Calculated properties

We ran DD-PBE0 on HSE06 geometries on F on O's site next to Sc on Hf's site in monoclinic HfO2 (P21/c) (charge +1, spin 1/2, on the O site with 3 Hf at a mean 2.08 Å, about C1 symmetry, nucleus: Hf with 7 O at 2.04 to 2.23 Å, 2.23 Å from the atom with the most spin) (remark: the isotropic part lacks core polarization) and found that its Hf-177 isotropic HFCC is -14.2 MHz and its dipolar ¹⁷⁷Hf hyperfine coupling constant T (A∥ = a$_{iso}$ + 2T) is -0.62 MHz.